First-principles data

LiAuS [P63/mmc]
functional: GGA-PBEsol
lowest optical phonon at the zone centre (negative if imaginary): -39.98 cm⁻¹

orthorhombic ZnGeCSe [I2$_{1}$2$_{1}$2$_{1}$]
functional: SevenNet-l3i5 (machine-learned potential)
formation energy: 0.20 eV per atom

tetragonal PbInTe$_{2}$ [P4/mmm]
functional: MACE-MPA-0 (machine-learned potential)
shear modulus (Hill average): 16.75 GPa
Young's modulus (Hill average): 43.49 GPa
elastic constant C11: 58.03 GPa
elastic constant C12: 34.37 GPa
elastic constant C13: 17.10 GPa
elastic constant C33: 70.37 GPa

hexagonal Ba$_{2}$LiNaP$_{2}$ [P-62m]
functional: GGA-PBE
volume: 27.6 Å³ per atom